Relaxed structures from a DFT study of interstitial H inside the layer in free-standing monolayer 1T-ZrSe2

They can include metastable forms and reference structures, such as a clean host or a free molecule. Learned potentials proposed many of the starting structures, and made any amorphous part.

A slab (HSe72Zr36, charge -1), relaxed in r2SCAN+rVV10:
109
Lattice="22.7573 0 0 -11.3786 19.7084 0 0 0 19" pbc="T T F"
Se 20.861 1.284 7.788
Se 7.423 17.423 7.792
Se 11.543 17.423 7.788
Se 1.879 1.084 7.894
Se 5.696 1.083 7.943
Se 13.272 1.082 7.946
Se 17.088 1.084 7.896
Se 3.787 4.391 7.945
Se 7.587 4.38 7.943
Se 11.381 4.379 7.942
Se 15.181 4.389 7.942
Se 9.483 7.665 7.943
Se 7.574 10.952 7.948
Se 11.391 10.952 7.942
Se 9.482 14.258 7.897
Se 9.485 1.081 7.966
Se 0.003 4.424 7.955
Se 18.966 4.423 7.954
Se -1.893 7.684 8.011
Se 1.893 7.682 7.998
Se 5.678 7.673 7.969
Se 13.288 7.671 7.961
Se 17.077 7.68 7.99
Se 3.778 10.947 8.001
Se 15.191 10.946 7.988
Se -3.784 10.953 8.026
Se -0.001 10.953 8.032
Se -5.67 14.225 8.007
Se -1.893 14.228 8.03
Se 1.882 14.224 8.018
Se 5.651 14.211 7.96
Se 13.313 14.211 7.952
Se -7.545 17.498 7.952
Se -3.778 17.505 7.993
Se -0.008 17.504 7.998
Se 3.756 17.495 7.959
H 9.489 18.613 8.737
Zr 9.482 16.622 9.328
Zr 7.765 19.605 9.325
Zr 11.204 19.606 9.329
Zr 7.573 0.002 9.533
Zr 11.395 0.002 9.538
Zr 1.86 3.238 9.478
Zr 17.108 3.239 9.481
Zr -1.896 3.288 9.54
Zr 5.672 3.273 9.49
Zr 9.484 3.281 9.507
Zr 13.297 3.274 9.49
Zr 3.788 6.555 9.54
Zr 7.584 6.571 9.508
Zr 11.384 6.571 9.505
Zr 15.18 6.556 9.531
Zr 5.7 9.866 9.541
Zr 9.484 9.876 9.49
Zr 13.269 9.866 9.529
Zr 7.607 13.195 9.484
Zr 11.363 13.192 9.483
Zr -9.479 16.423 9.534
Zr 5.682 16.423 9.546
Zr -7.64 19.697 9.482
Zr 3.851 19.698 9.482
Zr 0.008 6.561 9.561
Zr 18.96 6.562 9.558
Zr -1.895 9.85 9.595
Zr 1.903 9.851 9.591
Zr 17.065 9.852 9.578
Zr -3.793 13.139 9.594
Zr 0.005 13.139 9.6
Zr 3.804 13.136 9.567
Zr 15.165 13.139 9.554
Zr -5.693 16.431 9.557
Zr -1.897 16.429 9.586
Zr 1.897 16.432 9.567
Se -0.016 2.106 11
Se 18.984 2.107 11.001
Se 3.776 2.178 11.05
Se 7.653 15.387 11.003
Se 11.32 15.386 11.001
Se -9.561 18.638 10.999
Se 5.772 18.64 11.002
Se 7.579 2.203 11.075
Se 11.389 2.205 11.076
Se 15.193 2.18 11.051
Se 1.903 5.436 11.09
Se 17.064 5.438 11.086
Se -1.896 5.466 11.114
Se 5.7 5.459 11.077
Se 9.485 5.475 11.07
Se 13.27 5.461 11.073
Se -3.801 8.749 11.141
Se 0.008 8.748 11.147
Se 3.817 8.746 11.117
Se 15.151 8.748 11.106
Se 7.606 8.759 11.078
Se 11.366 8.76 11.073
Se -5.702 12.041 11.139
Se 5.728 12.059 11.094
Se 9.485 12.066 11.051
Se 13.243 12.058 11.084
Se -7.589 15.331 11.111
Se -3.797 15.34 11.143
Se 0.005 15.342 11.149
Se 3.802 15.333 11.122
Se -5.718 18.637 11.087
Se -1.896 18.639 11.113
Se 1.928 18.639 11.092
Se -1.897 12.043 11.161
Se 1.91 12.041 11.151
Se 9.482 18.616 11.212

A slab (HSe72Zr36, charge -1), relaxed in HSE06:
109
Lattice="22.7534 0 0 -11.3767 19.705 0 0 0 19" pbc="T T F"
Se 20.864 1.295 7.813
Se 7.423 17.423 7.79
Se 11.554 17.421 7.813
Se 1.881 1.085 7.924
Se 13.266 1.084 7.941
Se 17.089 1.09 7.899
Se 7.579 4.374 7.948
Se 11.376 4.378 7.942
Se 9.481 7.661 7.939
Se 7.573 10.947 7.935
Se 5.648 14.209 7.947
Se 9.489 14.255 7.896
Se 3.752 17.493 7.95
Se 5.688 1.079 7.967
Se 9.474 1.078 7.972
Se -0.001 4.425 7.988
Se 3.78 4.385 7.964
Se 15.182 4.394 7.953
Se 18.969 4.429 7.983
Se -1.896 7.684 8.047
Se 1.883 7.675 8.015
Se 5.671 7.665 7.966
Se 13.291 7.673 7.975
Se 17.078 7.684 8.024
Se 3.768 10.94 7.994
Se 15.194 10.949 8.025
Se 11.397 10.952 7.951
Se 1.871 14.218 8.014
Se 13.321 14.213 7.984
Se -7.544 17.492 7.992
Se -3.788 17.498 8.021
Se -0.019 17.499 8
Se -0.013 10.947 8.051
Se -3.787 10.951 8.066
Se -5.671 14.222 8.05
Se -1.904 14.222 8.054
H 9.485 18.612 8.732
Zr 9.48 16.627 9.327
Zr 7.764 19.601 9.328
Zr 11.197 19.601 9.344
Zr 11.392 0.003 9.532
Zr 1.857 3.238 9.507
Zr 17.104 3.238 9.49
Zr 5.668 3.272 9.503
Zr 9.481 3.281 9.505
Zr 13.293 3.273 9.485
Zr 3.786 6.554 9.546
Zr 7.581 6.57 9.501
Zr 11.38 6.57 9.502
Zr 15.175 6.554 9.548
Zr 5.698 9.864 9.525
Zr 9.481 9.876 9.481
Zr 13.263 9.864 9.548
Zr 7.604 13.193 9.467
Zr 11.358 13.192 9.489
Zr 5.683 16.419 9.531
Zr -7.642 19.694 9.511
Zr 3.85 19.694 9.471
Zr 7.57 0.002 9.551
Zr -1.896 3.287 9.571
Zr 0.007 6.561 9.591
Zr 18.955 6.561 9.592
Zr -1.896 9.849 9.628
Zr 1.901 9.85 9.595
Zr 17.06 9.85 9.618
Zr -3.794 13.138 9.63
Zr 0.003 13.138 9.609
Zr 3.801 13.134 9.552
Zr 15.16 13.135 9.594
Zr -9.479 16.42 9.572
Zr -5.692 16.429 9.596
Zr -1.897 16.427 9.601
Zr 1.898 16.429 9.555
Se -0.017 2.101 11.023
Se 18.973 2.098 11.011
Se 15.184 2.173 11.045
Se 9.473 12.062 11.042
Se 7.645 15.381 10.989
Se 11.302 15.381 11.01
Se -9.567 18.639 11.024
Se 5.767 18.634 10.991
Se 3.777 2.182 11.071
Se 7.581 2.208 11.082
Se 11.387 2.203 11.069
Se 1.91 5.439 11.108
Se 17.052 5.431 11.103
Se -1.895 5.468 11.144
Se 5.702 5.463 11.078
Se 9.48 5.475 11.063
Se 13.259 5.455 11.073
Se 3.822 8.75 11.112
Se 15.139 8.741 11.128
Se 7.601 8.761 11.064
Se 11.352 8.756 11.072
Se 1.917 12.043 11.146
Se 5.726 12.056 11.073
Se 13.227 12.052 11.103
Se -7.591 15.329 11.147
Se 0.012 15.342 11.149
Se 3.798 15.328 11.104
Se -5.713 18.64 11.113
Se -1.889 18.64 11.118
Se 1.928 18.634 11.079
Se -3.8 8.748 11.175
Se 0.017 8.752 11.167
Se -5.701 12.039 11.176
Se -1.888 12.046 11.185
Se -3.789 15.343 11.171
Se 9.473 18.606 11.21

A slab (HSe72Zr36, charge -2, net moment 1 μB), relaxed in r2SCAN+rVV10:
109
Lattice="22.7573 0 0 -11.3786 19.7084 0 0 0 19" pbc="T T F"
Se 20.863 1.264 7.787
Se 7.427 17.424 7.769
Se 11.531 17.431 7.789
Se 1.871 1.077 7.896
Se 5.692 1.079 7.934
Se 13.271 1.079 7.93
Se 17.093 1.076 7.886
Se 0.001 4.421 7.941
Se 3.784 4.388 7.933
Se 7.585 4.378 7.924
Se 11.379 4.379 7.926
Se 15.181 4.388 7.924
Se 18.966 4.421 7.941
Se 9.483 7.664 7.927
Se 7.573 10.953 7.931
Se 11.392 10.953 7.927
Se 5.652 14.209 7.944
Se 13.312 14.213 7.948
Se 9.481 14.263 7.889
Se -7.548 17.496 7.946
Se 3.754 17.494 7.943
Se 9.482 1.077 7.955
Se -1.896 7.684 8.008
Se 1.888 7.681 7.987
Se 5.676 7.672 7.953
Se 13.288 7.671 7.952
Se 17.078 7.681 7.986
Se 3.774 10.948 7.984
Se 15.192 10.949 7.988
Se -3.786 10.952 8.027
Se -0.006 10.953 8.029
Se -5.672 14.223 8.012
Se -1.896 14.225 8.031
Se 1.878 14.223 8.01
Se -3.782 17.501 7.99
Se -0.01 17.501 7.985
H 9.476 18.605 8.757
Zr 9.474 16.627 9.345
Zr 7.76 19.596 9.343
Zr 11.202 19.603 9.351
Zr 7.571 0.001 9.525
Zr 11.396 0.001 9.526
Zr 1.857 3.235 9.473
Zr 17.109 3.232 9.467
Zr 5.669 3.272 9.479
Zr 9.484 3.281 9.491
Zr 13.297 3.274 9.475
Zr 20.858 3.276 9.522
Zr 3.787 6.554 9.523
Zr 7.584 6.572 9.491
Zr 11.383 6.572 9.49
Zr 15.18 6.553 9.521
Zr 5.7 9.868 9.525
Zr 9.484 9.879 9.477
Zr 13.265 9.868 9.523
Zr 7.607 13.196 9.468
Zr 11.356 13.201 9.474
Zr 5.699 16.431 9.523
Zr 13.269 16.424 9.528
Zr -7.644 19.697 9.477
Zr 3.852 19.699 9.464
Zr 0.005 6.557 9.556
Zr 18.96 6.557 9.555
Zr -1.895 9.848 9.598
Zr 17.062 9.849 9.582
Zr 1.905 9.852 9.581
Zr -3.794 13.14 9.599
Zr 0.007 13.14 9.599
Zr 3.808 13.144 9.556
Zr 15.161 13.139 9.56
Zr -5.696 16.431 9.561
Zr -1.894 16.43 9.582
Zr 1.907 16.432 9.558
Se -0.017 2.115 11.002
Se 18.983 2.114 11.006
Se 3.777 2.18 11.048
Se 15.195 2.178 11.038
Se 9.483 12.067 11.042
Se 7.646 15.381 11.003
Se 11.323 15.382 11.013
Se -9.556 18.636 11.005
Se 5.765 18.639 11.001
Se 7.58 2.205 11.065
Se 11.391 2.206 11.068
Se 1.907 5.437 11.081
Se 17.063 5.434 11.076
Se -1.895 5.461 11.107
Se 5.7 5.461 11.063
Se 9.485 5.475 11.055
Se 13.269 5.459 11.063
Se -3.801 8.744 11.143
Se 0.013 8.746 11.146
Se 3.821 8.745 11.105
Se 15.148 8.744 11.108
Se 7.606 8.759 11.068
Se 11.364 8.759 11.064
Se -5.704 12.041 11.145
Se 1.915 12.042 11.143
Se 5.73 12.059 11.081
Se 13.239 12.057 11.08
Se -7.594 15.334 11.113
Se -3.796 15.344 11.149
Se 0.009 15.343 11.144
Se 3.807 15.336 11.116
Se -5.716 18.641 11.084
Se -1.894 18.643 11.107
Se 1.931 18.641 11.08
Se -1.894 12.043 11.163
Se 9.492 18.621 11.231

A slab (HSe72Zr36, net moment 1 μB), relaxed in r2SCAN+rVV10:
109
Lattice="22.7573 0 0 -11.3786 19.7084 0 0 0 19" pbc="T T F"
H 20.851 1.092 7.258
Se 5.693 1.109 8.527
Se 9.484 1.11 8.531
Se 13.275 1.108 8.529
Se 7.584 4.383 8.55
Se -1.894 7.668 8.534
Se 1.909 7.663 8.527
Se 9.484 7.667 8.543
Se 17.059 7.662 8.527
Se -3.799 10.948 8.513
Se 0.01 10.948 8.514
Se 3.806 10.946 8.531
Se 15.162 10.945 8.53
Se -5.695 14.231 8.513
Se -1.894 14.236 8.497
Se 1.906 14.231 8.516
Se 5.7 14.229 8.53
Se 13.267 14.229 8.528
Se -7.582 17.52 8.535
Se -3.79 17.53 8.514
Se 0.002 17.53 8.515
Se 3.794 17.52 8.537
Se 1.888 1.088 8.588
Se 17.08 1.086 8.591
Se -0.012 4.378 8.588
Se 3.78 4.374 8.566
Se 11.384 4.383 8.55
Se 15.188 4.373 8.567
Se 18.98 4.377 8.588
Se 5.691 7.663 8.55
Se 13.277 7.663 8.55
Se 7.591 10.954 8.551
Se 11.377 10.954 8.551
Se 9.483 14.253 8.568
Se 7.584 17.535 8.592
Se 11.383 17.534 8.589
Se 20.861 1.097 8.723
Zr 3.856 0.002 10.097
Zr 7.604 0.002 10.095
Zr 11.365 0.002 10.096
Zr 15.114 0.003 10.101
Zr 5.697 3.296 10.123
Zr 9.485 3.292 10.114
Zr 13.273 3.297 10.124
Zr -3.821 6.624 10.097
Zr 0.03 6.624 10.097
Zr 3.804 6.572 10.123
Zr 7.59 6.573 10.114
Zr 11.377 6.574 10.115
Zr 15.163 6.571 10.123
Zr -5.695 9.87 10.094
Zr -1.895 9.874 10.074
Zr 1.906 9.87 10.095
Zr 5.696 9.854 10.114
Zr 9.484 9.853 10.115
Zr 13.273 9.854 10.114
Zr -7.575 13.127 10.094
Zr -3.787 13.144 10.069
Zr -0.002 13.143 10.07
Zr 3.786 13.127 10.097
Zr 7.593 13.133 10.125
Zr 11.375 13.133 10.124
Zr -9.451 16.374 10.098
Zr -5.673 16.417 10.075
Zr -1.896 16.42 10.07
Zr 1.882 16.417 10.078
Zr 5.659 16.375 10.1
Zr 1.905 3.29 10.16
Zr 17.067 3.29 10.161
Zr -1.893 3.468 10.237
Zr 9.482 16.42 10.164
Zr -11.219 19.619 10.236
Zr 7.432 19.62 10.242
Se -1.895 12.054 11.642
Se -3.784 15.326 11.642
Se -0.006 15.326 11.643
Se -0.02 2.18 11.682
Se 3.809 2.18 11.69
Se 7.592 2.183 11.672
Se 11.375 2.183 11.673
Se 15.159 2.18 11.692
Se 18.988 2.181 11.685
Se 1.894 5.496 11.69
Se 5.693 5.478 11.692
Se 9.484 5.476 11.68
Se 13.276 5.478 11.692
Se 17.074 5.496 11.69
Se -1.895 5.575 11.738
Se -3.788 8.788 11.661
Se -0.002 8.788 11.662
Se 3.789 8.77 11.673
Se 7.587 8.762 11.681
Se 11.382 8.762 11.681
Se 15.179 8.771 11.672
Se 5.68 12.046 11.674
Se 9.484 12.043 11.693
Se 13.288 12.046 11.672
Se -5.677 12.052 11.661
Se 1.887 12.052 11.663
Se -7.559 15.32 11.662
Se 3.77 15.32 11.665
Se 7.57 15.324 11.693
Se 11.399 15.325 11.691
Se -9.397 18.567 11.738
Se -5.666 18.6 11.662
Se -1.895 18.604 11.663
Se 1.876 18.6 11.664
Se 5.606 18.567 11.742
Se 9.485 18.64 11.685

A slab (HSe72Zr36, net moment 1 μB), relaxed in HSE06:
109
Lattice="22.7534 0 0 -11.3767 19.705 0 0 0 19" pbc="T T F"
H 20.861 1.092 7.265
Se 5.69 1.106 8.528
Se 9.479 1.107 8.527
Se 13.27 1.106 8.521
Se 7.58 4.38 8.549
Se 11.379 4.38 8.546
Se -1.896 7.667 8.534
Se 1.907 7.659 8.526
Se 5.687 7.659 8.548
Se 9.48 7.663 8.541
Se 13.273 7.66 8.547
Se 17.055 7.661 8.526
Se -3.801 10.945 8.513
Se 0.008 10.943 8.511
Se 3.803 10.94 8.526
Se 7.588 10.949 8.547
Se 11.374 10.95 8.549
Se 15.158 10.941 8.53
Se -5.696 14.226 8.515
Se -1.897 14.231 8.494
Se 1.902 14.225 8.508
Se 5.698 14.223 8.521
Se 13.265 14.224 8.528
Se -7.581 17.514 8.537
Se -3.792 17.524 8.513
Se -0.003 17.524 8.509
Se 3.789 17.513 8.528
Se 1.89 1.084 8.59
Se 17.073 1.085 8.584
Se -0.011 4.378 8.589
Se 3.778 4.37 8.567
Se 15.184 4.371 8.563
Se 18.974 4.379 8.587
Se 9.482 14.248 8.565
Se 7.581 17.527 8.585
Se 11.383 17.526 8.588
Se 20.858 1.095 8.727
Zr 3.856 -0.002 10.098
Zr 7.602 -0.001 10.091
Zr 11.36 -0.001 10.086
Zr 15.106 -0.001 10.09
Zr 5.693 3.293 10.121
Zr 9.481 3.289 10.108
Zr 13.269 3.293 10.115
Zr -3.823 6.624 10.095
Zr 0.03 6.624 10.096
Zr 3.802 6.567 10.12
Zr 7.587 6.57 10.109
Zr 11.374 6.57 10.108
Zr 15.159 6.567 10.117
Zr 5.693 9.85 10.108
Zr 9.48 9.85 10.109
Zr 13.269 9.85 10.11
Zr -5.696 9.867 10.092
Zr -1.896 9.872 10.07
Zr 1.904 9.867 10.089
Zr -7.575 13.122 10.093
Zr -3.787 13.139 10.067
Zr -0.004 13.14 10.062
Zr 3.784 13.122 10.086
Zr 7.59 13.129 10.116
Zr 11.372 13.128 10.119
Zr -9.448 16.367 10.097
Zr -5.672 16.412 10.073
Zr -1.896 16.415 10.064
Zr 1.879 16.412 10.064
Zr 5.654 16.367 10.09
Zr 1.9 3.286 10.161
Zr 17.062 3.286 10.156
Zr -1.896 3.474 10.23
Zr 9.48 16.416 10.158
Zr -11.213 19.61 10.23
Zr 7.421 19.609 10.228
Se -1.895 12.051 11.635
Se -3.783 15.322 11.636
Se -0.006 15.322 11.632
Se 3.766 15.315 11.65
Se -0.024 2.176 11.672
Se 3.808 2.177 11.686
Se 7.591 2.181 11.665
Se 11.372 2.18 11.661
Se 15.154 2.176 11.68
Se 18.983 2.176 11.67
Se 1.893 5.494 11.685
Se 5.691 5.475 11.685
Se 9.481 5.473 11.671
Se 13.271 5.474 11.682
Se 17.068 5.492 11.682
Se -1.896 5.574 11.734
Se -3.788 8.786 11.656
Se -0.003 8.787 11.655
Se 3.787 8.768 11.664
Se 7.584 8.758 11.672
Se 11.377 8.757 11.672
Se 15.174 8.766 11.665
Se -5.677 12.048 11.657
Se 1.886 12.049 11.653
Se 5.677 12.043 11.662
Se 9.479 12.039 11.684
Se 13.283 12.041 11.666
Se -7.558 15.315 11.658
Se 7.565 15.32 11.681
Se 11.394 15.319 11.685
Se -9.395 18.56 11.735
Se -5.665 18.594 11.658
Se -1.894 18.598 11.654
Se 1.874 18.593 11.65
Se 5.6 18.56 11.73
Se 9.479 18.636 11.671

A slab (HSe72Zr36, net moment 1 μB), relaxed in HSE06:
109
Lattice="22.7534 0 0 -11.3767 19.705 0 0 0 19" pbc="T T F"
Se 20.849 1.291 7.796
Se 7.404 17.416 7.813
Se 11.548 17.412 7.797
Se 1.881 1.087 7.9
Se 17.07 1.086 7.921
Se 9.475 14.246 7.919
Se 5.7 1.087 7.967
Se 9.485 1.085 8.007
Se 13.263 1.085 7.989
Se -0.001 4.428 7.967
Se 3.791 4.395 7.967
Se 7.59 4.384 7.983
Se 11.375 4.38 7.988
Se 15.168 4.39 7.979
Se 18.953 4.426 7.974
Se -1.897 7.685 8.031
Se 1.895 7.684 8.022
Se 5.681 7.674 8.007
Se 9.48 7.663 7.988
Se 13.278 7.668 8.001
Se 17.066 7.678 8.018
Se 3.78 10.948 8.038
Se 7.57 10.947 7.987
Se 11.384 10.945 7.976
Se 15.183 10.942 8.018
Se -5.669 14.221 8.032
Se 5.646 14.208 7.997
Se 13.311 14.203 7.974
Se -7.54 17.491 7.969
Se -3.775 17.504 8.023
Se -0.006 17.505 8.039
Se 3.749 17.493 7.999
Se -3.785 10.951 8.05
Se 0 10.954 8.06
Se -1.89 14.228 8.06
Se 1.884 14.225 8.056
H 9.479 18.609 8.723
Zr 9.481 16.627 9.328
Zr 7.763 19.603 9.335
Zr 11.198 19.601 9.317
Zr 1.859 3.239 9.486
Zr 17.104 3.239 9.504
Zr -1.894 3.286 9.547
Zr 5.669 3.272 9.516
Zr 9.481 3.28 9.549
Zr 13.294 3.273 9.533
Zr 7.582 6.57 9.549
Zr 11.381 6.571 9.549
Zr 9.482 9.877 9.53
Zr 7.605 13.193 9.516
Zr 11.359 13.193 9.503
Zr -9.478 16.42 9.549
Zr -7.642 19.693 9.488
Zr 3.852 19.695 9.519
Zr 7.571 0.001 9.564
Zr 11.393 0.002 9.581
Zr 0.005 6.561 9.578
Zr 3.787 6.554 9.565
Zr 15.176 6.555 9.566
Zr 18.956 6.561 9.58
Zr -1.896 9.85 9.616
Zr 1.902 9.85 9.616
Zr 5.699 9.865 9.581
Zr 13.266 9.865 9.563
Zr 17.061 9.85 9.603
Zr -3.794 13.138 9.617
Zr 0.003 13.139 9.631
Zr 3.802 13.136 9.607
Zr 15.161 13.136 9.58
Zr -5.692 16.429 9.58
Zr -1.896 16.427 9.618
Zr 1.9 16.43 9.609
Zr 5.688 16.42 9.576
Se -0.016 2.098 11
Se 18.987 2.102 11.012
Se 7.662 15.391 11.024
Se 11.313 15.391 11.011
Se -9.567 18.64 11.002
Se 5.783 18.642 11.027
Se 3.767 2.173 11.061
Se 7.57 2.2 11.107
Se 11.388 2.204 11.118
Se 15.198 2.18 11.084
Se 1.9 5.428 11.104
Se 17.065 5.436 11.11
Se -1.893 5.463 11.127
Se 5.693 5.453 11.107
Se 9.483 5.473 11.113
Se 13.272 5.461 11.113
Se 3.812 8.741 11.146
Se 15.152 8.748 11.136
Se 7.605 8.759 11.117
Se 11.367 8.763 11.112
Se 5.731 12.057 11.129
Se 9.488 12.07 11.082
Se 13.24 12.059 11.109
Se -7.589 15.33 11.129
Se -5.725 18.634 11.104
Se -1.901 18.634 11.146
Se 1.929 18.637 11.131
Se -3.799 8.747 11.161
Se 0.008 8.743 11.165
Se -5.699 12.038 11.162
Se -1.898 12.038 11.184
Se 1.909 12.035 11.18
Se -3.798 15.336 11.166
Se 0.002 15.336 11.181
Se 3.803 15.33 11.158
Se 9.488 18.613 11.204

A slab (HSe72Zr36, net moment 1 μB), relaxed in HSE06:
109
Lattice="22.7534 0 0 -11.3767 19.705 0 0 0 19" pbc="T T F"
H 10.326 16.937 7.71
Se 11.616 17.667 7.879
Se -1.9 7.675 8.046
Se 0.002 10.962 8.042
Se 1.9 1.104 8.096
Se 5.683 1.101 8.098
Se 9.478 1.108 8.092
Se 13.274 1.104 8.083
Se 17.071 1.096 8.084
Se 20.858 1.094 8.082
Se 0.004 4.39 8.056
Se 3.806 4.387 8.066
Se 7.585 4.387 8.092
Se 11.373 4.39 8.084
Se 15.165 4.386 8.076
Se 18.949 4.386 8.051
Se 1.905 7.672 8.051
Se 5.701 7.672 8.074
Se 9.481 7.677 8.089
Se 13.266 7.677 8.081
Se 17.055 7.672 8.056
Se -3.797 10.959 8.05
Se 3.8 10.954 8.061
Se 7.593 10.955 8.068
Se 11.371 10.971 8.094
Se 15.158 10.953 8.06
Se -5.686 14.248 8.066
Se 5.688 14.242 8.071
Se 13.263 14.248 8.088
Se -1.895 14.252 8.054
Se 1.896 14.253 8.06
Se 9.472 14.29 8.136
Se -7.58 17.529 8.099
Se -3.789 17.539 8.07
Se 0.002 17.538 8.073
Se 3.791 17.536 8.063
Se 7.618 17.493 8.131
Zr -1.916 3.326 9.606
Zr 1.912 3.322 9.62
Zr 13.268 3.293 9.644
Zr 17.057 3.295 9.638
Zr -3.796 6.588 9.613
Zr 0.001 6.592 9.605
Zr 3.792 6.581 9.629
Zr 11.375 6.574 9.648
Zr 15.165 6.578 9.634
Zr 5.673 9.842 9.638
Zr -5.682 9.859 9.619
Zr -1.892 9.867 9.606
Zr 1.892 9.868 9.611
Zr 13.27 9.858 9.648
Zr -7.569 13.119 9.618
Zr -3.783 13.145 9.613
Zr -0.001 13.145 9.614
Zr 3.78 13.143 9.618
Zr 7.549 13.085 9.631
Zr -5.651 16.43 9.633
Zr -1.888 16.43 9.633
Zr 1.875 16.429 9.637
Zr 5.619 16.436 9.627
Zr 3.797 0.013 9.675
Zr 7.588 0.012 9.66
Zr 11.375 0.011 9.651
Zr 15.163 0.015 9.654
Zr 18.951 0.015 9.658
Zr -0.009 0.116 9.698
Zr 5.696 3.294 9.657
Zr 9.48 3.292 9.653
Zr 7.587 6.577 9.654
Zr 9.486 9.858 9.662
Zr 11.377 13.142 9.669
Zr -9.391 16.376 9.698
Zr 9.323 16.338 9.831
Se -0.006 2.249 11.213
Se 3.78 2.212 11.212
Se 7.584 2.201 11.222
Se 11.379 2.2 11.212
Se 15.172 2.202 11.21
Se 18.965 2.211 11.196
Se -1.898 5.492 11.177
Se 1.887 5.497 11.185
Se 5.678 5.49 11.208
Se 9.482 5.485 11.214
Se 13.278 5.485 11.205
Se 17.071 5.489 11.187
Se -3.788 8.769 11.179
Se -0.006 8.769 11.171
Se 3.781 8.774 11.196
Se 7.574 8.769 11.208
Se 11.38 8.769 11.216
Se 15.177 8.769 11.192
Se -5.681 12.045 11.186
Se -1.896 12.046 11.175
Se 1.889 12.048 11.185
Se 5.671 12.049 11.2
Se 9.467 12.051 11.219
Se 13.285 12.051 11.207
Se -7.55 15.309 11.221
Se -3.783 15.322 11.195
Se 0.001 15.325 11.201
Se 3.781 15.324 11.199
Se 11.387 15.359 11.205
Se -9.507 18.608 11.195
Se -5.685 18.609 11.218
Se -1.893 18.61 11.212
Se 1.894 18.613 11.206
Se 5.681 18.612 11.215
Se 9.504 18.621 11.197
Se 7.516 15.297 11.29

A slab (HSe72Zr36, charge +1, net moment 2 μB), relaxed in HSE06:
109
Lattice="22.7534 0 0 -11.3767 19.705 0 0 0 19" pbc="T T F"
Se 20.859 1.301 7.798
Se 7.408 17.413 7.797
Se 11.557 17.413 7.8
Se 1.887 1.089 7.914
Se 17.076 1.089 7.906
Se 9.481 14.245 7.907
Se 5.697 1.082 7.974
Se 9.479 1.079 7.994
Se 13.262 1.083 7.967
Se 0.003 4.431 7.984
Se 3.786 4.392 7.974
Se 7.583 4.378 7.968
Se 11.375 4.379 7.966
Se 15.175 4.394 7.967
Se 18.96 4.432 7.982
Se 1.888 7.681 8.031
Se 5.674 7.669 7.993
Se 9.48 7.662 7.965
Se 13.286 7.671 7.993
Se 17.073 7.681 8.03
Se 3.771 10.944 8.027
Se 7.569 10.945 7.965
Se 11.393 10.946 7.968
Se 15.189 10.945 8.031
Se 1.874 14.219 8.047
Se 5.642 14.204 7.977
Se 13.319 14.204 7.983
Se -7.538 17.492 7.986
Se -3.781 17.5 8.033
Se -0.014 17.499 8.028
Se 3.745 17.49 7.978
Se -1.896 7.685 8.051
Se -3.785 10.951 8.07
Se -0.007 10.951 8.07
Se -5.669 14.221 8.052
Se -1.896 14.223 8.071
H 9.483 18.612 8.711
Zr 9.481 16.625 9.318
Zr 7.763 19.603 9.316
Zr 11.198 19.602 9.322
Zr 1.858 3.239 9.505
Zr 17.104 3.239 9.498
Zr 5.668 3.272 9.517
Zr 9.48 3.28 9.53
Zr 13.293 3.272 9.511
Zr 7.58 6.57 9.529
Zr 11.38 6.57 9.529
Zr 9.48 9.876 9.51
Zr 7.603 13.192 9.495
Zr 11.358 13.192 9.5
Zr -7.642 19.694 9.507
Zr 3.85 19.694 9.497
Zr 7.57 0.001 9.57
Zr 11.392 0.001 9.564
Zr -1.895 3.284 9.559
Zr 0.004 6.561 9.599
Zr 3.785 6.555 9.569
Zr 15.176 6.554 9.565
Zr 18.957 6.56 9.6
Zr -1.896 9.849 9.639
Zr 1.9 9.85 9.622
Zr 17.06 9.85 9.623
Zr 5.696 9.864 9.562
Zr 13.264 9.864 9.565
Zr -3.795 13.138 9.64
Zr 0.002 13.138 9.64
Zr 3.8 13.136 9.594
Zr 15.16 13.137 9.6
Zr -9.481 16.421 9.561
Zr -5.693 16.428 9.602
Zr -1.897 16.426 9.624
Zr 1.899 16.428 9.595
Zr 5.686 16.42 9.554
Se -0.02 2.094 11.016
Se 18.979 2.094 11.011
Se 7.657 15.389 11.009
Se 11.303 15.389 11.013
Se -9.574 18.641 11.016
Se 5.78 18.642 11.008
Se 3.771 2.177 11.077
Se 7.576 2.207 11.104
Se 11.387 2.206 11.099
Se 15.191 2.177 11.068
Se 1.904 5.431 11.12
Se 17.056 5.428 11.116
Se -1.896 5.461 11.147
Se 5.699 5.458 11.103
Se 9.481 5.474 11.093
Se 13.263 5.456 11.1
Se 3.818 8.745 11.143
Se 15.143 8.743 11.144
Se 7.604 8.758 11.098
Se 11.356 8.758 11.099
Se 5.731 12.057 11.112
Se 9.479 12.067 11.068
Se 13.229 12.056 11.117
Se -7.595 15.331 11.149
Se 3.803 15.332 11.141
Se -5.721 18.639 11.121
Se -1.895 18.639 11.145
Se 1.93 18.64 11.113
Se -3.803 8.746 11.183
Se 0.011 8.746 11.183
Se -5.704 12.038 11.183
Se -1.896 12.041 11.203
Se 1.913 12.039 11.181
Se -3.796 15.341 11.184
Se 0.006 15.342 11.182
Se 9.479 18.611 11.197
